{"compound": "Cu4I3Cl", "space_group": "P-43m", "system": "neutral Cl-site vacancy, 32-atom supercell, referenced to the pure elements", "method": "PBEsol", "energy of formation [eV]": 2.48}
{"compound": "TaTi2SiC4", "space_group": "P3m1", "system": "(11-20) surface, 4.9 Å film", "method": "HSE06", "workfunction [eV]": 3.92}
{"compound": "Nb3Al2C", "space_group": "P4132", "system": "In-on-Nb substitution, 1-in-12 replacement", "method": "HSE06", "theoretical occupied-unoccupied gap [eV]": 0.000}
{"compound": "LaYIrGa", "space_group": "Amm2", "system": "(0 1 0) slab, film 8.3 angstroms in thickness", "method": "PBEsol", "D(E) averaged from about 0.2 eV below to about 0.2 eV above E_F [states/eV per atom]": 0.881}
{"compound": "Cu9Al2Ge", "space_group": "P4/mmm", "system": "Sb-on-Ge substitution, 1-in-4 replacement", "method": "r2SCAN", "unit cell dimension a [Å]": 3.660, "lattice constant c [Å]": 11.04, "mean dopant–neighbour distance over the 12 closest atoms [Å]": 2.665, "ΔV/V (per-atom volumes) [%]": 1.394}
{"compound": "BaAg3In", "system": "film with its surfaces parallel to the (100) planes, ca. 8 Å thick, outermost silver exchanged for zinc", "method": "PBEsol", "average nearest-neighbour interatomic distance [Å]": 2.807, "vertical distance between the top and bottom atoms [Å]": 5.242, "distance from a substituted site to the nearest host atom in the film [Å]": 2.609}
{"compound": "Ti3IrRhIn3", "space_group": "P3", "system": "Co-on-Rh substitution, 1-in-6 replacement", "method": "HSE06", "D(E) averaged from about 0.4 eV below to about 0.4 eV above E_F [states/eV per atom]": 0.298}
{"compound": "Ag3PSe4", "space_group": "Pmn21", "method": "DD-PBE0", "theoretical widest band gap in the vicinity of the Fermi level [eV]": 1.222, "theoretical occupied-unoccupied gap [eV]": 1.222}